Si(100)-(2×1), with one H on each dimer atom, after adsorbing 2.5 HF per nm², 1.18 nm² cell by RPBE//r²SCAN+rVV10 (remark: a rebuilt layer, which a real surface needn't reach; r2SCAN+rVV10 missed its lab check on level shifts) => shift of the vacuum level from the unmodified surface (against the potential deep in the slab) 0.30 eV
the gas-phase ion-pair formation e⁻ + VCp2 → VCp⁺ + Cp⁻ + e⁻ by PBE0-D3(BJ)//ωB97X-D3(BJ) (remark: not checked against measurements) => thermochemical threshold energy at 0 K 8.87 eV
polar Pca2₁ ZrO2 with cation-site Gd and anion-site F fractions of 6.25% and 3.12% respectively, stress-free, one quasi-random Zr30Gd2O62F2 cell, uniform polarization reversal with the polar and spacer layers swapping roles by HSE06 on r²SCAN+rVV10 geometries (remark: 4f levels left out) => calculated band gap (at the transition state) 5.75 eV
the gas-phase dissociative ionization e⁻ + Et2S → CH3CHSCH2CH3 + H⁺ + 2 e⁻, parent molecule: diethyl sulfide by ωB97M-V//ωB97X-D3(BJ) (remark: not checked against measurements) => thermochemical threshold energy at 0 K 17.34 eV
layered hexagonal ZnO alloyed with Mg (8.33% of the cation sublattice), flat layers imposed, stress-free, one quasi-random Zn44Mg4O48 cell by r²SCAN (remark: not checked against measurements) => lattice constant a 3.425 Å, lattice constant c 4.444 Å
Cu ad-cluster of 3 atoms on Ir(111), lowest form found, unreacted with the surface by r²SCAN+rVV10 (remark: this method missed its lab check) => binding energy per atom against isolated adatoms (positive if bound) 0.20 eV, energy to detach one atom as an isolated adatom 0.44 eV, energy per atom relative to the bulk metal 0.28 eV, binding energy per atom against free atoms (positive if bound) 3.86 eV
gas-phase dissociative electron attachment e⁻ + InCl2(NMe3) → InCl(NMe3) + Cl⁻ by PBE0-D3(BJ)//ωB97X-D3(BJ) (remark: not checked against measurements) => thermochemical threshold energy at 0 K -1.09 eV
TaN(111) (B1, N-terminated)/Rh(111) (A1) heterojunction, listed from the bottom up, matched at 3:4 surface cells, strained by up to 0.1%, each crystal's close-packed rows turned from the last one's by 30° by RPBE (remark: the same calculation in r2SCAN missed its lab check; an idealized interface; a lower structure may exist) => work of adhesion (between the lower TaN and the upper Rh) 0.66 J/m²
F-43m GaAs host with carbon incorporated at 1.56% of the arsenic lattice positions (3.4×10²⁰ cm⁻³), periodic array of neutral dopants, at the undoped r2SCAN lattice, no spin-orbit coupling by r²SCAN (remark: not checked against measurements) => dopant scattering potential for holes (rms matrix element times cell volume, between states 0.48 Å⁻¹ apart and 0.20 eV from the band edge) 9 eV Å³
monoclinic As2Te3, Si_i by r²SCAN+rVV10 => distance from the Si atom to its nearest neighbour, As (charge +2) 2.39 Å
gas-phase reaction HN(CH3)2 + Si(OCH3)(OSiH3)3 → CH3OH + Si(OSiH3)3(N(CH3)2), second reactant: a molecular model of a methoxy group; surface modeled: silica by ωB97X-D3(BJ) => reaction entropy at 298 K and 1 bar -12.1 J/(mol K), zero-point contribution to the reaction enthalpy -2.5 kJ/mol
HBr adsorbed on hydroxylated β-Ga2O3(010), with 5.8 terminal OH and 5.8 bridging OH per nm², coverage 0.73 per nm², intact by rev-vdW-DF2//r²SCAN+rVV10 (remark: not checked against measurements; at best metastable, as a reacted form is lower in r2SCAN+rVV10) => adsorption energy (negative if bound) -0.31 eV
gas-phase ion-pair formation e⁻ + Ru(Me-amd)2(CO)2 → Ru(Me-amd)(CO)2⁺ + Me-amd⁻ + e⁻, Me-amd: N,N'-dimethylacetamidinato by B2GP-PLYP-D3(BJ)//ωB97X-D3(BJ) (remark: not checked against measurements; a ground state's spin is unsure) => thermochemical threshold energy at 0 K 8.65 eV
5-layer stack of WSe2 in AbA BcB CbC AcA CbC stacking, sites lettered from the bottom, anions in capitals by DFT-LDA (remark: not checked against measurements) => mean electrostatic potential at layer 2's atoms minus layer 1's (from the bottom) -50.8 mV, mean electrostatic potential at layer 3's atoms minus layer 2's (from the bottom) -0.3 mV, mean electrostatic potential at layer 4's atoms minus layer 3's (from the bottom) 62.1 mV, mean electrostatic potential at layer 5's atoms minus layer 4's (from the bottom) -75.8 mV
CoSi2 [Fm-3m], free-standing 1.23 nm thick (111) film, 12 atomic layers, both faces Si-terminated and cut 0.77 Å above the next Co layer, 300 K, current along [10-1] by PBEsol on rescaled r²SCAN geometries (remark: not checked against measurements) => ballistic conductance per width (Fermi level shifted by -0.2 eV) 13.7 G₀/nm, ballistic conductance per width (Fermi level shifted by -0.1 eV) 13.7 G₀/nm, ballistic conductance per width (Fermi level shifted by +0.1 eV) 11.8 G₀/nm, ballistic conductance per width (Fermi level shifted by +0.2 eV) 9.91 G₀/nm
AlH2I* ⟶ AlHI* + H* at the Al-terminated (110) facet of γ-phase TiAl by RPBE//rev-vdW-DF2 (remark: a bond is so stretched that an adsorbate may be little more than its pieces) => activation barrier from the adsorbed reactant 0.13 eV